crystal	symmetry	system	method	result	experiment
Li2ZnB2O5	Cm	-	DFT-HSE06	computed E_g (direct) 5.89 eV	-
Mg3BePo4	P-43m, cubic	-	HSEsol	computed E_g (direct) 1.80 eV; density ρ 5.80 g/cm³; decomposition energy ΔE_d (compound minus competing phases) 35 meV/atom	-
nickel hafnium sulfide NiHfS2	P3m1, trigonal	treated as non-magnetic	DFT-r2SCAN	computed E_g (direct) 0.62 eV	-
LuNiO3	P21/c	-	r2SCAN+U	computed E_g (direct) 0.56 eV	-
chromium sulfide CrS	C2/c, monoclinic	-	DFT-r2SCAN	computed E_g (direct) 0.24 eV	-
lithium gallium oxide LiGaO2	Pna21, orthorhombic	-	DFT-HSE06	computed E_g (direct) 5.09 eV	band gap 5.6 eV (orthorhombic)
Rb2HfF6	P-3m1	-	DFT-HSE06	computed E_g (direct) 9.30 eV; density ρ 4.72 g/cm³	-
lithium yttrium sulfide LiYS2	C2/m, monoclinic	-	DFT-HSE06	computed E_g (direct) 2.43 eV; density ρ 3.27 g/cm³; decomposition energy ΔE_d (compound minus competing phases) 36 meV/atom	-
sodium cobalt zirconium fluoride NaCoZr2F11	C2/m, monoclinic	-	r2SCAN+U	computed E_g (direct) 4.05 eV	-
thorium ruthenium telluride ThRuTe	F-43m, cubic	-	DFT-HSE06	computed E_g (direct) 1.10 eV	-
Ag2CdGeS4	Pmn21, orthorhombic	-	DFT-HSE06	computed E_g (direct) 1.76 eV	Ag2CdGeS4 (orthorhombic, Pna2_1, Pna21): band gap 2.32 eV
Tl2Cu2HfTe4	C222	-	DFT-HSE06	computed E_g (direct) 1.67 eV	-
KAsSe2	Cc	-	DFT-HSE06	computed E_g (direct) 2.42 eV	-
LiHfPtIn	F-43m	-	DFT-HSE06	computed E_g (direct) 2.28 eV	-
SrAgSF	P4/nmm, tetragonal	-	DFT-HSE06	computed E_g (direct) 2.32 eV	-
Rb-Au compound RbAu	Fm-3m, cubic	-	DFT-HSE06	computed E_g (direct) 2.56 eV	-